{"formula": "Hf4ZrTiN2", "sg": "Cmmm", "case": "1 + 1 superlattice", "xc": "DFT-r2SCAN", "mean nearest-neighbour (NN) distance of titanium for a coordination number of 2 [Å]": 2.378}